DFT results

CaBi2O4 (Pnma) | r²SCAN | E_hull 114 meV per atom | E_coh per atom 4.33 eV/atom | density 7.76 g/cm³ | formation energy per atom including spin-orbit coupling -1.638 eV/atom
Bi2ZnTiO6 (Cm) | r2SCAN+rVV10 | stiffness matrix element C11 211 GPa | stiffness matrix element C12 44.9 GPa | stiffness matrix element C13 57.4 GPa | stiffness matrix element C22 223 GPa | stiffness matrix element C23 57.6 GPa | stiffness matrix element C33 74.7 GPa
Y3MnGa3Ge2 (P-62m) | r²SCAN | magnetic moment per atom 0.00 μB per atom
CdPoI (C2/m) | r²SCAN | r2SCAN band gap without spin-orbit coupling 0.88 eV